third transition state in the aqueous cleavage of the Ge-O bond of GeF3-OSi(OH)3 (a cluster model of a silicate of Ge) by OH⁻, 3 further explicit waters, etchant at 1 mol/L, associative path; at this point: Ge-O forms by B3LYP-D4/C-PCM => Ge(central)–O(leaving) bond length 1.798 angstrom, imaginary frequency (absolute value) 79 cm-1, d(Ge–O) of the forming bond 2.703 angstrom, ∠(incoming group···central atom–leaving group) 76 degrees
the first transition state in the aqueous cleavage of the Ge-O bond of Ge(OH)3-OSiH3 (a cluster model of SiGe's oxide) by HF2⁻, 6 further explicit waters, etchant at 1 mol/L, associative path; at this point: Ge-F forms by B3LYP-D4/C-PCM => Ge(central)–O(leaving) bond length 1.794 angstrom, imaginary frequency (absolute value) 119 cm-1, d(Ge–F) of the forming bond 2.444 angstrom, ∠(incoming group···central atom–leaving group) 177 degrees
second transition state in the aqueous cleavage of the Ge-O bond of GeF3-OSi(OH)3 (a cluster model of a silicate of Ge) by water, 3 further explicit waters, in pure water, associative path; at this point: Ge-O forms by B3LYP-D4/C-PCM => Ge(central)–O(leaving) bond length 1.771 angstrom, imaginary frequency (absolute value) 118 cm-1, d(Ge–O) of the forming bond 3.135 angstrom, ∠(incoming group···central atom–leaving group) 81 degrees
intermediate in the aqueous cleavage of the Ge-O bond of Ge(GeH3)(OH)2-OGeH3 (a cluster model of germanium's native oxide) by OH⁻, 3 further explicit waters, etchant at 1 mol/L, associative path; at this point: adduct by B3LYP-D4/C-PCM => Ge(central)–O(leaving) bond length 1.975 angstrom